Ir on Zr's site in ZrO2 (space group P42/nmc) was studied in HSE06 hybrid DFT, where its nearest-neighbour Ir–O distance, charge state -3 equals 2.00 angstrom and its off-center distance of the Ir dopant, charge state -3 equals 1.26 angstrom.